crystal	symmetry	case	theory	remark	surface energy σ [J/m^2]
AcH2(111) surface	Fm-3m, No. 225	6.7 Å thick layer	MACE-MPA-0 (machine-learned potential)	-	0.5
ZnPt	P213	(001) surface, 7.3 Å film	PET-OMat-S (machine-learned potential)	-	1.1
Ti2HfCN2(110) surface	I4/mmm, No. 139	8.9 Å thick layer	PET-OMAD-S (machine-learned potential)	-	1.4
SnGe2SeTe2(010) surface	Cm, No. 8	6.3 Å thick layer	PW91	doubtful: it includes the strain energy of another functional's geometry	0.3